Computed values

[harmonic transition-state theory on optB88-vdW//rev-vdW-DF2] reaction Ru(Me-amd)(CO)* → Ru(CO)* + Me-amd* on Ru(10-15) precovered with 11.8 O per nm², 1.35 nm² cell, Me-amd: N,N'-dimethylacetamidinate (remark: the same calculation in rev-vdW-DF2 missed its lab check on clean surfaces' barriers; the layer rearranges into a higher form than its reference, and a lower one may exist; the saddle has no imaginary mode on a rigid slab; the search may have missed a lower arrangement of the layer; DFT didn't follow the whole path): log10 of the reverse reaction rate per site in s⁻¹ at unit coverages and 300 °C = -10.2